Sc2Cu2Sn (Cmmm), (110) face, 3.9 Å slab
functional: DFT-HSE06
calculated band gap: 0.00 eV

CsRbNiBi2 (Cmcm)
functional: DFT-HSE06
calculated band gap: 0.93 eV

brownmillerite Sr2In2O5, K substituting for Sr (K_Sr), 25% K doping
functional: B1WC
remark: doubtful
total spin magnetic moment of the cell: 0.500 Bohr magnetons
highest spin moment of any atom: 0.141 Bohr magnetons

L21 Co2MnGa, Lu substituting for Mn (Lu_Mn), 1 out of 8
functional: DFT-PBEsol
DOS near E_F (about ±0.4 eV): 0.690 states/eV per atom
spin polarization P close to the Fermi level: 56.30 %
total spin magnetic moment of the cell: 28.52 Bohr magnetons
highest spin moment of any atom: 2.694 Bohr magnetons

MgAg4Al2 (R-3m), Sn substituting for Mg (Sn_Mg), 1 out of 4
functional: DFT-r2SCAN
DOS near E_F (about ±0.4 eV): 0.305 states/eV per atom

PtNi2Al3 (P-3m1)
functional: TM
DOS near E_F (about ±0.4 eV): 0.432 states/eV per atom

BaZrO3 (I4/mcm), Ti substituting for Ba (Ti_Ba), 1 out of 6
functional: DFT-HSE06
energy of substitution: 2.78 eV

2H-TaSe2, Hf substituting for Ta (Hf_Ta), 1 out of 8
functional: DFT (LDA)
remark: doubtful: the cells may differ in a second way, such as a distortion that only some of them made, so their differences needn't come from the stated change
DOS near E_F (about ±0.4 eV): 0.600 states/eV per atom

RbCrVCl6 (P312), (11-20) face, 12.4 Å slab
functional: r2SCAN+rVV10
remark: doubtful: it includes the strain energy of another functional's geometry
E_surf: 0.41 J m-2

Sr2RuCoSi2 (P-4m2)
functional: DFT-HSE06
calculated band gap: 0.00 eV

CdHg2S3 (Cc), (010) surface, 6.2 Å film
functional: HLE16
electron affinity: 5.14 eV

PdCo2Ge2 (P4/mbm), (100) surface, 6.8 Å film
functional: DFT-HSE06
net spin moment: 0.62 μB per atom

HfBiTe (R-3m), sheet, 3 layers
functional: rev-vdW-DF2
DOS near E_F (about ±0.2 eV): 0.457 states/eV per atom

Pb4SnTe5 (I4/mmm), (100) face, 4.5 Å slab
functional: DFT-PBEsol
E_surf: 0.26 J m-2

cubic perovskite BaNbO3, Na substituting for Nb (Na_Nb), 1 out of 8
functional: DFT-r2SCAN
remark: doubtful
energy of substitution: 0.25 eV

Pt2AgGe (C2/m)
functional: DFT-HSE06
volume per atom: 15.9 A^3/atom

L12 FePt3, Si substituting for Fe (Si_Fe), 1 out of 8
functional: PET-OMat-S (machine-learned potential)
remark: not the ground state
energy of substitution: -0.35 eV

TaMo5Ir6 (Pmm2)
functional: vdW-DF2
calculated band gap: 0.00 eV

Ca2Pt3AlGe4 (P-4m2), neutral Pt vacancy (V_Pt) (4-fold site), vs. pure elements, 30 atoms/cell
functional: DFT-r2SCAN
ΔE_f: 1.96 eV

Rb2ZnTe2 (Ibam), As substituting for Te (As_Te), 1 out of 12
functional: DFT-PBEsol
total spin magnetic moment of the cell: 1 Bohr magnetons
highest spin moment of any atom: 0.364 Bohr magnetons

NaBiZr2O6 (R3), N substituting for O (N_O) (4-fold site), 1 out of 18
functional: MACE-MPA-0 (machine-learned potential)
energy of substitution: 4.79 eV

Zn3Se2Te (Imm2), I substituting for Se, 1 in 10
functional: DFT-PBEsol
energy of substitution: 1.68 eV

Zr2SbO2 (Fmmm)
functional: DFT-r2SCAN
DOS near E_F (about ±0.4 eV): 0.277 states/eV per atom

Zr2NbTe6 (C2/m), free-standing 2D crystal, 1-layer-thick film
functional: HSE06+D3(BJ)
work function: 4.79 eV

In6NP3As2 (Cm)
functional: GFN1-xTB (tight binding)
bulk elastic modulus: 59 GPa

HfZrMoZn (F-43m), (110) face, 4.7 Å slab
functional: DFT-PBEsol
DOS near E_F (about ±0.2 eV): 1.344 states/eV per atom

Ga5AlP5Sb (Pmm2), Sn substituting for P (Sn_P) (site 2 of 5), 10% Sn doping
functional: DFT-r2SCAN
a-axis lattice constant: 3.934 angstrom
b lattice parameter: 3.962 angstrom
c-axis length: 17.14 angstrom
average distance from the impurity site to the 4 nearest atoms: 2.566 angstrom
relative change in volume per atom: 3.062 %

BaCdOS, (11-20) slab, ≈8-Å-thick layer, indices in the ordered crystal's lattice basis
functional: SG4
calculated minimum vertical band gap: 2.160 eV

Ni6SbTe2 (I4mm), (100) face, 3.8 Å slab
functional: BEEF-vdW
work function: 4.67 eV

Hf2VN3 (P-3m1), neutral Hf-on-V antisite, 24-atom cell
functional: DFT-r2SCAN
remark: doubtful
average outward relaxation of the first-neighbor shell around the defect: 0.019 angstrom
maximum host-atom displacement: 0.068 angstrom

NiSbTe (P213), (001) face, 6.3 Å slab
functional: DFT-r2SCAN
DOS near E_F (about ±0.2 eV): 0.806 states/eV per atom

Hg4STe3 (R3m), In substituting for Hg (site 4 of 4), 1 in 16
functional: DFT-HSE06
calculated gap between the highest occupied and lowest unoccupied levels: 0.000 eV